DFT results

| Crystal | Symmetry | System | Theory | Remark | Result |
|---|---|---|---|---|---|
| Pt8Ba2K(10-12) surface | P3m1 | - | DFT-r2SCAN | - | specific surface energy 1.02 J m-2 |
| Al4YLa | F-43m | - | DFT-r2SCAN | - | ΔHf -0.53 eV/atom |
| NiYSb2 | P4/nmm | - | r2SCAN+U | - | B0 80 GPa |
| Y2CsSi2Te2(10-10) surface | P-3m1 | - | DFT-r2SCAN | - | electron work function 3.34 eV |
| In14Mg9GeS32(01-18) surface | R3m | - | DFT-r2SCAN | - | specific surface energy 0.53 J m-2 |
| SnBa2B6O6S6 | R-3 | - | DFT-r2SCAN | - | shear modulus 5 GPa; E 14 GPa |
| Ti5Si4(110) surface | P41212 | - | DFT-r2SCAN | - | specific surface energy 2.04 J m-2 |
| RhAuS2 | R3m | - | r2SCAN+rVV10 | - | net magnetization 0.00 μ_B/atom |
| HfMgLi2O4 | P-4m2 | - | DFT-r2SCAN | - | B0 122 GPa |
| Mo2Ge3Si | P4mm | - | DFT-r2SCAN | - | B0 186 GPa |
| VO4BFH(1-10) surface | P-1 | - | r2SCAN+U+rVV10 | perhaps lowered by a distortion | specific surface energy 0.27 J m-2 |
| La2Cs2Te3 | R-3m | - | vdW-DF-cx | - | E_exf 16.1 meV Å⁻² |
| Fe2Mn4V5 | R-3m | - | DFT-r2SCAN | - | shear modulus 99 GPa; E 231 GPa |
| tetragonal MoMgSr2O6 | - | - | DFT-r2SCAN | - | volumetric mass density 5.29 g/cm^3; decomposition energy (negative if stable) -36 meV/atom; cohesive energy 5.70 eV/atom |
| Ir14Ru13 | Fm-3m | - | DFT-r2SCAN | - | surface energy weighted by Wulff facet area fractions 2.55 J m-2; flatness of the Wulff construction 1; Wulff shape elongation 1; formation energy ΔEf for a 5 nm crystallite 0.289 eV/atom |
| Fe9O14 | P21/c | - | r2SCAN+U | - | ΔHf -1.62 eV/atom |
| Pt7Ni2 | P-31m | - | DFT-r2SCAN | - | volumetric mass density 18.79 g/cm^3; decomposition energy (negative if stable) -3 meV/atom; cohesive energy 5.55 eV/atom; density of states at the Fermi level 0.65 per eV per atom |
| ZnCuCsTe2 | I-4m2 | - | DFT-r2SCAN | - | ΔHf -0.67 eV/atom |
| Y5Ru4Te5 | P4/n | - | r2SCAN+rVV10 | - | net magnetization 0.00 μ_B/atom |
| Cs7SbTe2(001) surface | P21/m | - | DD-RSH-CAM, as a correction to r2SCAN+rVV10 | - | ionization energy (IE) calculated with the DD-RSH-CAM hybrid functional 1.98 eV; DD-RSH-CAM electron affinity 0.30 eV |
| Re2Ca2NaCsO10 | P21/m | - | DFT-r2SCAN | - | net magnetization 0.00 μ_B/atom |
| Mg2ZnO3 | Cmcm | - | DFT-r2SCAN | - | volumetric mass density 4.76 g/cm^3; decomposition energy (negative if stable) 30 meV/atom; cohesive energy 4.73 eV/atom |
| OsSeS | P213 | - | DFT-HSE06 | - | ΔHf -0.42 eV/atom |
| Ag35Se | P-6m2 | (10-11) surface | DFT-r2SCAN | - | specific surface energy 0.94 J m-2 |